Computed values

DFT-r2SCAN run on Ac2Au4ZnSi3 in P-4m2, #115 finished: E_form = -0.66 eV/atom
r2SCAN+rVV10 run on CuHgInTe3 in Cm, #8 finished: E_form = -0.27 eV/atom
DFT-r2SCAN run on Rb2HgF8 in C2/m, #12 finished: E_form = -1.63 eV/atom
DFT-r2SCAN run on YMgAu2Al2 in P-3m1, #164 finished: E_form = -0.69 eV/atom
r2SCAN+U run on Bi2Cu5B4O14 in P-1, #2 finished: E_form = -1.69 eV/atom
DFT-r2SCAN run on Hf3Cu2Au in P4mm finished: E_form = -0.25 eV/atom
DFT-r2SCAN run on CaAgAl in Imma, #74 finished: E_form = -0.34 eV/atom
DFT-r2SCAN run on TaPt14Cu in P4/mmm, #123 finished: E_form = -0.25 eV/atom